Calculated properties

When PbAlBHfSe6 (space group R3) is calculated with MACE-MPA-0+D3(BJ) (machine-learned potential), the Debye temperature (elastic) is 165.8 K.

When Cd5HgSSe5 (space group R3) is calculated with GGA-PBEsol, the Debye temperature (elastic) is 176.6 K.